DFT results

| compound | symmetry | system | functional | remark | result |
|---|---|---|---|---|---|
| potassium hafnium oxide (K4Hf5O12) | P-3m1 | - | r2SCAN | - | volume per atom 14.3 A^3/atom |
| Ag3Hg intermetallic | P63/mmc | - | phonons alone in r²SCAN, at 300 K | - | electron mean free path λ at 300 K (r2SCAN) 20.9 nm |
| SrBiO3 | P21/c | - | AMSET (on r²SCAN's bands) | - | μ_e in the photodiode 70.5 cm² V⁻¹ s⁻¹; hole drift mobility in the photodiode 17.6 cm² V⁻¹ s⁻¹ |
| elemental sulfur (02-21) surface | R-3 | - | r²SCAN+rVV10 | - | surface energy 0.18 J/m^2 |
| CuGeAsTe | R3m | - | r²SCAN+rVV10 | without scattering by electrons; metallic, and in good metals electrons carry most of the heat; the lattice part leaves out scattering by electrons, so may be too high | electronic thermal conductivity at 300 K from the Wiedemann–Franz law (r2SCAN) 15.00 W m-1 K-1; κ_lat along the a axis at 300 K from the phonon Boltzmann equation in r2SCAN 13.31 W m-1 K-1; lattice thermal cond. κ_latt ∥ b (T = 300 K, r2SCAN, Boltzmann eq.) 13.31 W m-1 K-1; lattice thermal conductivity along [001] at 300 K obtained by solving the BTE with r2SCAN force constants 12.71 W m-1 K-1; isotopically pure average lattice thermal conductivity at 300 K (r2SCAN, BTE) 13.48 W m-1 K-1; lattice thermal conductivity along the most conductive direction at 300 K (BTE, r2SCAN) 13.31 W m-1 K-1 |
| barium dysprosium oxide (BaDy2O4) | Pnma | - | PBE0 | - | volume per atom 15.5 A^3/atom |
| Ti5CuGa3 intermetallic | P63/mcm | (11-22) surface plane | r2SCAN | - | vacuum work function 4.14 eV |
| Pt2SnBi intermetallic | P-6m2 | - | r2SCAN | - | volume per atom 21.6 A^3/atom |
| Ti2Ta3Mo4 | P-3m1 | - | the bands' velocities (r²SCAN, with PBEsol's spin-orbit correction) | - | ħω_p (r²SCAN) 4.84 eV |
| SrHf4S8 | C2/m | - | r²SCAN+rVV10 | - | E_form -1.91 eV per atom |
| hafnium copper germanide (Hf2CuGe4) | Cmcm | (170) surface plane | LDA | - | vacuum work function 4.56 eV |
| iron cobalt silicide (Fe2Co3Si) | Cmmm | - | Meep, on r²SCAN | - | contrast of the reticle's dense line/space pattern 97.3 %; mask's best-focus shift between two pitches 5.9 nm |
| RuVO4 | Cmmm | - | r2SCAN | - | shear modulus G 110 GPa; Young's modulus E 289 GPa |
| ScCo intermetallic | Pm-3m | (110) surface plane | r2SCAN | - | vacuum work function 4.20 eV |
| hafnium niobium carbide (HfNbC2) | R-3m | wavelength: 633, thickness: 10 | r²SCAN, from the optical spectrum | - | free-carrier plasma energy 5.85 eV |
| Pd5Ag2Sb | I4/mmm | - | r2SCAN | - | imaginary part of the interband dielectric function averaged over 800–2500 nm 42.3; mean absorption cross section per unit volume of a small sphere in water at wavelengths from 700 to 1350 nm 3.9 μm² per μm³; mean absorption cross section per unit volume of a small sphere in water at wavelengths from 400 to 700 nm 18.2 μm² per μm³ |